Calculations on NbMoAs2 (space group Pmm2) (+3% biaxial strain in the (010) plane) with DFT (PBEsol) yield a computed E_g of 0.00 eV.